First-principles data

SrGe2O5 (Pbam) / HSE06 / largest eigenvalue of the κl tensor at room temperature (HSE06 + BTE): 11.64 W/m·K
Ca4Bi2O9 (P-3c1), temperature: 300 / HSE06 / largest eigenvalue of the κl tensor at room temperature (HSE06 + BTE): 5.68 W/m·K / isotropic average of κl at room temperature in the absence of isotopic disorder (HSE06 Boltzmann transport calculation): 5.49 W/m·K / 4ph share of the total scattering rate of heat-carrying phonons at room temperature (HSE06 phonon BTE): 3.4 % / κ-weighted median phonon MFP (HSE06, BTE, 300 K): 71.7 nm / lattice contribution to the a-axis thermal conductivity at room temperature (HSE06 + BTE): 5.68 W/m·K / lattice contribution to the thermal conductivity along b at room temperature (Boltzmann transport, HSE06 hybrid functional): 5.68 W/m·K
PdTeBr2 (P-1), temperature: 300 / HSE06+D3 / largest eigenvalue of the κl tensor at room temperature (HSE06 + BTE): 3.07 W/m·K / isotropic average of κl at room temperature in the absence of isotopic disorder (HSE06 Boltzmann transport calculation): 1.73 W/m·K / 4ph share of the total scattering rate of heat-carrying phonons at room temperature (HSE06 phonon BTE): 9.0 % / κ-weighted median phonon MFP (HSE06, BTE, 300 K): 16.4 nm / lattice contribution to the a-axis thermal conductivity at room temperature (HSE06 + BTE): 1.54 W/m·K / lattice contribution to the thermal conductivity along b at room temperature (Boltzmann transport, HSE06 hybrid functional): 2.46 W/m·K
CaTi2SnO6 (Amm2, No. 38) / HSE06 / largest eigenvalue of the κl tensor at room temperature (HSE06 + BTE): 6.35 W/m·K
KTaO3 (Pm-3m) / HSE06 / largest eigenvalue of the κl tensor at room temperature (HSE06 + BTE): 6.39 W/m·K
SrBiO3 (P21/c) / HSE06 / largest eigenvalue of the κl tensor at room temperature (HSE06 + BTE): 1.83 W/m·K
Dy2O2(CO3) (Cmcm) / HSE06 / largest eigenvalue of the κl tensor at room temperature (HSE06 + BTE): 3.35 W/m·K
CuMnTeO6 (Pc), temperature: 300 / HSE06 (remark: without scattering by spins) / largest eigenvalue of the κl tensor at room temperature (HSE06 + BTE): 16.02 W/m·K / isotropic average of κl at room temperature in the absence of isotopic disorder (HSE06 Boltzmann transport calculation): 13.11 W/m·K / lattice contribution to the a-axis thermal conductivity at room temperature (HSE06 + BTE): 12.47 W/m·K / lattice contribution to the thermal conductivity along b at room temperature (Boltzmann transport, HSE06 hybrid functional): 10.70 W/m·K / κL,c (300 K, BTE, HSE06): 15.64 W/m·K
Ga2AlN3 (Imm2, No. 44) / HSE06 / largest eigenvalue of the κl tensor at room temperature (HSE06 + BTE): 152.21 W/m·K / HSE06 isotope effect P = κ_pure/κ_nat − 1 on the lattice thermal conductivity at room temperature: 8.0 %
AgMg2InSe4 (Cm, No. 8) / HSE06 / largest eigenvalue of the κl tensor at room temperature (HSE06 + BTE): 2.16 W/m·K
LiNiVO4 (P4122), temperature: 300 / HSE06 (remark: without scattering by spins) / largest eigenvalue of the κl tensor at room temperature (HSE06 + BTE): 4.52 W/m·K / isotropic average of κl at room temperature in the absence of isotopic disorder (HSE06 Boltzmann transport calculation): 4.52 W/m·K / lattice contribution to the a-axis thermal conductivity at room temperature (HSE06 + BTE): 4.49 W/m·K / lattice contribution to the thermal conductivity along b at room temperature (Boltzmann transport, HSE06 hybrid functional): 4.49 W/m·K / κL,c (300 K, BTE, HSE06): 4.52 W/m·K
CuBSeS (Cc, No. 9) / HSE06 / largest eigenvalue of the κl tensor at room temperature (HSE06 + BTE): 7.97 W/m·K